Relaxed structures from a DFT study of trisilylamine adsorbed on bare In0.5Ga0.5As(110)

They can include metastable forms and reference structures, such as a clean host or a free molecule. Learned potentials proposed many of the starting structures, and made any amorphous part.

A slab (As30Ga15H9In15NSi3), relaxed in r2SCAN+rVV10 with the first 24 atoms held:
73
Lattice="10.1604 0 0 -0.0606 14.3474 0 0 0 30" pbc="T T F"
As 9.29 2.441 5
As 2.495 7.223 5.001
As 5.863 12.005 5.002
As 2.868 0.101 5.187
As 6.235 4.884 5.186
As 9.6 9.665 5.185
In 0.324 0.246 5.726
In 3.692 5.027 5.726
In 7.057 9.808 5.729
Ga 7.025 2.679 5.833
Ga 0.23 7.46 5.834
Ga 3.598 12.243 5.835
As 5.894 1.146 7.337
In 0.028 3.471 7.277
As 9.26 5.927 7.338
In 3.393 8.253 7.279
As 2.467 10.711 7.339
In 6.761 13.036 7.279
Ga 3.418 1.101 7.382
Ga 6.785 5.884 7.382
Ga -0.008 10.668 7.379
As 2.648 3.445 7.492
As 6.013 8.226 7.495
As 9.381 13.01 7.493
As 5.926 4.774 9.442
As 9.296 9.546 9.436
As 2.499 14.334 9.439
In 6.852 2.32 9.474
As 9.474 2.276 9.534
Ga 3.44 4.686 9.49
In 0.049 7.084 9.492
As 2.676 7.054 9.538
Ga 6.811 9.467 9.487
As 6.044 11.83 9.529
In 3.419 11.877 9.485
Ga 0.017 14.261 9.479
As 2.531 3.519 11.484
As 5.906 8.297 11.481
As 9.276 13.095 11.46
As 6.069 1.022 11.595
Ga 0.064 3.448 11.601
As 9.433 5.799 11.645
Ga 3.44 8.242 11.592
As 2.648 10.588 11.636
Ga 6.811 13.035 11.564
In 3.446 1.062 11.697
In 6.804 5.832 11.715
In 0.02 10.64 11.684
Ga 0.336 7.388 13.141
Ga 3.699 12.179 13.137
Ga 7.086 2.524 13.218
In 7.046 9.824 13.233
In 0.276 0.209 13.297
In 3.668 5.034 13.253
As 9.464 2.58 13.777
As 2.679 7.386 13.786
As 6.05 12.171 13.756
As 6.132 4.638 13.985
As 9.513 9.45 13.969
As 2.718 14.224 13.977
H 6.462 1.267 14.76
H 9.305 13.21 14.861
Si 6.575 0.896 16.226
Si 8.836 13.281 16.296
H 5.596 14.105 16.441
H 7.868 12.181 16.489
N 8.2 0.481 16.638
H 0.453 1.546 16.834
H 6.166 2.095 16.991
H 10.042 13.112 17.14
H 8.697 3.019 17.153
Si 9.246 1.667 17.394
H 9.314 1.414 18.857

A slab (As30Ga15H9In15NSi3), relaxed in r2SCAN+rVV10 with the first 24 atoms held:
73
Lattice="10.1604 0 0 -0.0606 14.3474 0 0 0 30" pbc="T T F"
As 9.29 2.441 5
As 2.495 7.223 5.001
As 5.863 12.005 5.002
As 2.868 0.101 5.187
As 6.235 4.884 5.186
As 9.6 9.665 5.185
In 0.324 0.246 5.726
In 3.692 5.027 5.726
In 7.057 9.808 5.729
Ga 7.025 2.679 5.833
Ga 0.23 7.46 5.834
Ga 3.598 12.243 5.835
As 5.894 1.146 7.337
In 0.028 3.471 7.277
As 9.26 5.927 7.338
In 3.393 8.253 7.279
As 2.467 10.711 7.339
In 6.761 13.036 7.279
Ga 3.418 1.101 7.382
Ga 6.785 5.884 7.382
Ga -0.008 10.668 7.379
As 2.648 3.445 7.492
As 6.013 8.226 7.495
As 9.381 13.01 7.493
As 5.926 4.773 9.442
As 9.296 9.544 9.436
As 2.5 14.334 9.439
In 6.852 2.32 9.475
As 9.474 2.277 9.534
Ga 3.44 4.685 9.491
In 0.049 7.083 9.492
As 2.676 7.053 9.538
Ga 6.811 9.467 9.487
As 6.043 11.829 9.528
In 3.419 11.877 9.485
Ga 0.018 14.261 9.478
As 2.532 3.518 11.485
As 5.907 8.295 11.481
As 9.277 13.094 11.456
As 6.069 1.021 11.596
Ga 0.065 3.447 11.603
As 9.434 5.798 11.646
Ga 3.442 8.241 11.591
As 2.648 10.587 11.635
Ga 6.811 13.034 11.563
In 3.447 1.062 11.697
In 6.805 5.829 11.715
In 0.02 10.639 11.683
Ga 0.338 7.387 13.141
Ga 3.7 12.178 13.136
Ga 7.088 2.52 13.222
In 7.047 9.824 13.231
In 0.277 0.208 13.293
In 3.668 5.034 13.254
As 9.466 2.579 13.778
As 2.682 7.387 13.786
As 6.05 12.17 13.755
As 6.132 4.635 13.985
As 9.513 9.449 13.968
As 2.717 14.221 13.976
H 6.473 1.267 14.777
H 9.302 13.174 14.827
Si 6.604 0.87 16.235
Si 8.854 13.24 16.268
H 5.625 14.078 16.441
H 7.886 12.144 16.474
N 8.231 0.442 16.623
H 0.491 1.499 16.791
H 6.207 2.057 17.025
H 10.071 13.066 17.095
H 8.744 2.972 17.163
Si 9.295 1.616 17.377
H 9.388 1.341 18.834

A slab (As30Ga15H9In15NSi3), relaxed in r2SCAN+rVV10 with the first 24 atoms held:
73
Lattice="10.1604 0 0 -0.0606 14.3474 0 0 0 30" pbc="T T F"
As 9.29 2.441 5
As 2.495 7.223 5.001
As 5.863 12.005 5.002
As 2.868 0.101 5.187
As 6.235 4.884 5.186
As 9.6 9.665 5.185
In 0.324 0.246 5.726
In 3.692 5.027 5.726
In 7.057 9.808 5.729
Ga 7.025 2.679 5.833
Ga 0.23 7.46 5.834
Ga 3.598 12.243 5.835
As 5.894 1.146 7.337
In 0.028 3.471 7.277
As 9.26 5.927 7.338
In 3.393 8.253 7.279
As 2.467 10.711 7.339
In 6.761 13.036 7.279
Ga 3.418 1.101 7.382
Ga 6.785 5.884 7.382
Ga -0.008 10.668 7.379
As 2.648 3.445 7.492
As 6.013 8.226 7.495
As 9.381 13.01 7.493
As 5.927 4.77 9.441
As 9.294 9.555 9.438
As 2.499 14.33 9.438
In 6.845 2.312 9.483
As 9.47 2.268 9.528
Ga 3.444 4.693 9.482
In 0.057 7.1 9.476
As 2.68 7.057 9.535
Ga 6.809 9.468 9.49
As 6.043 11.835 9.536
In 3.416 11.87 9.491
Ga 0.015 14.252 9.485
As 2.541 3.528 11.467
As 5.902 8.301 11.483
As 9.27 13.08 11.477
As 6.068 1.019 11.63
Ga 0.076 3.471 11.566
As 9.439 5.808 11.603
Ga 3.436 8.234 11.597
As 2.642 10.583 11.64
Ga 6.805 13.022 11.59
In 3.442 1.072 11.689
In 6.816 5.844 11.701
In 0.013 10.618 11.706
Ga 7.12 2.604 13.134
Ga 3.7 12.17 13.14
In 0.309 0.255 13.232
Ga 0.308 7.322 13.211
In 3.644 5.006 13.29
In 7.034 9.818 13.252
As 9.47 2.602 13.75
As 2.687 7.383 13.778
As 6.045 12.17 13.785
As 6.143 4.65 13.979
As 9.502 9.43 13.981
As 2.715 14.228 13.972
H 9.799 6.107 14.772
H 2.552 3.829 14.994
Si 10.06 6.05 16.264
Si 2.292 4.216 16.433
H 0.802 7.176 16.585
N 0.619 4.542 16.701
H 3.114 5.417 16.704
H 8.382 3.426 16.83
H 0.159 1.947 16.936
H 8.739 6.188 16.918
H 2.718 3.061 17.255
Si 9.763 3.261 17.334
H 9.747 3.337 18.818
